Calculated properties

When ordered La3As1.5P0.5 (Cm, No. 8) (+1.5% uniaxial strain along [100]) is calculated with DFT-HSE06, the calculated band gap is 0.00 eV.
When Au2SnSb (R3m, No. 160) is calculated with DFT-HSE06, the calculated band gap is 0.00 eV.
When AlBN2 (R3m, No. 160) (at 5 GPa) is calculated with DD-RSH-CAM, the calculated smallest direct gap is 6.120 eV.
When PdAg (Fddd, No. 70) is calculated with optB86b-vdW, the volume is 15.9 Å³/atom.
When HfPt2Ag (I4/mmm, No. 139) is calculated with DFT-PBEsol, the resistivity times mean free path, ρλ (mean over directions) is 14.77 10⁻¹⁶ Ω m², the resistivity times mean free path, ρλ (in the basal plane) is 19.85 10⁻¹⁶ Ω m², the resistivity times mean free path, ρλ (along c) is 9.773 10⁻¹⁶ Ω m², the Poisson's ratio (Hill average) is 0.317, the longitudinal speed of sound in a polycrystal is 4.389 km/s and the transverse speed of sound in a polycrystal is 2.274 km/s.
When LiAgCdSiSe3Te (P1) is calculated with DFT-HSE06, the calculated band gap is 1.81 eV.
When BaRhO6I (P312, No. 149) is calculated with DFT-PBEsol, the elastic constant C13 is 56.35 GPa, the elastic constant C33 is 118.2 GPa, the elastic constant C44 is 35.74 GPa, the Poisson's ratio (Hill average) is 0.325, the longitudinal speed of sound in a polycrystal is 5.173 km/s and the transverse speed of sound in a polycrystal is 2.635 km/s.
We ran r²SCAN+D3(BJ)-ATM on SrHfF6 (Fm-3m) (started as Fm-3m) and found that its static dielectric constant is 4.9.
We ran DFT-r2SCAN on PbCdSnSe3 (P3m1) (remark: without LO-TO splitting) and found that its highest zone-center phonon is 160 cm-1.
When bcc Nb (-2% biaxial strain in the (001) plane) is calculated with DFT-r2SCAN, the resistivity times mean free path, ρλ (in the basal plane) is 3.852 10⁻¹⁶ Ω m², the resistivity times mean free path, ρλ (along c) is 4.004 10⁻¹⁶ Ω m², the energy relative to the unstrained cell is 11.51 meV/atom and the mean in-plane stress, positive in tension is -5.161 GPa.
We ran DFT-PBEsol on W5Ru (Cmmm) and found that its bulk modulus is 318 GPa.
We ran PET-OMat-S (machine-learned potential) on CaYSbS (R3m, No. 160) and found that its shear modulus (Hill average) is 30.88 GPa, its Young's modulus (Hill average) is 77.02 GPa, its elastic constant C11 is 86.69 GPa, its elastic constant C12 is 29.66 GPa, its elastic constant C13 is 34.98 GPa and its elastic constant C33 is 84.54 GPa.
When Mg3Au4Al (P4/mmm) is calculated with optB86b-vdW, the formation energy is -0.55 eV/atom.
We ran PET-MAD-S 1.6 (machine-learned potential) on matlockite-type SrFI and found that its mean lattice thermal conductivity at 300 K is 2.301 W/(m K), its lattice thermal conductivity across the c axis at 300 K is 3.140 W/(m K), its lattice thermal conductivity along the c axis at 300 K is 0.623 W/(m K) and its mean lattice thermal conductivity at 300 K with a single isotope of each element is 2.302 W/(m K).
We ran PET-OMat-S (machine-learned potential) on Co2HfSi2 (I4/mmm, No. 139) (remark: without LO-TO splitting) and found that its highest zone-center phonon is 509 cm-1.
We ran MACE-MPA-0 (machine-learned potential) on NaRhSe2 (R-3m, No. 166) and found that its elastic constant C44 is 15.84 GPa, its Poisson's ratio (Hill average) is 0.288, its longitudinal speed of sound in a polycrystal is 3.546 km/s, its transverse speed of sound in a polycrystal is 1.936 km/s and its elastic Debye temperature is 232.5 K.
When ordered Cd0.25Zn0.25Hg0.5S0.25Te0.75 (Amm2, No. 38) is calculated with Stillinger-Weber (force field), the transverse speed of sound in a polycrystal is 1.662 km/s and the elastic Debye temperature is 178.4 K.
When VWRhNi (Pmmm) is calculated with DFT-HSE06 (remark: without LO-TO splitting), the highest zone-center phonon is 275 cm-1.
When Ba2LaRuO6 (R-3, No. 148) (+2% uniaxial strain along [11-20]) is calculated with WC (remark: not the ground state), the magnetic moment is 0.30 μB/atom.
When Na2In3Br4Cl (C2/m, No. 12) is calculated with PET-MAD-S 1.6 (machine-learned potential), the formation energy is -1.25 eV/atom.
We ran DFT-PBEsol on MgInAlTe4 (I-4) and found that its lowest optical phonon at the zone centre (negative if imaginary) is 51.64 cm⁻¹, its mean electronic relative permittivity is 8.567, its long-wavelength refractive index (mean over directions) is 2.927 and its birefringence (extraordinary less ordinary index) is -0.015.
When TiVNb2N2 (Imm2, No. 44) is calculated with PBEsol+DMFT, the calculated band gap is 0.00 eV.
We ran DFT-HSE06 on pyrochlore Lu2V2O7 (Fd-3m) (-1.2% uniaxial strain along [110]) (remark: doubtful) and found that its calculated band gap is 2.04 eV.
When KScIn2Br6 (R3) is calculated with DFT-PBEsol, the elastic constant C13 is 11.75 GPa, the elastic constant C33 is 11.70 GPa, the elastic constant C44 is 5.98 GPa, the Poisson's ratio (Hill average) is 0.397, the longitudinal speed of sound in a polycrystal is 2.178 km/s and the transverse speed of sound in a polycrystal is 0.902 km/s.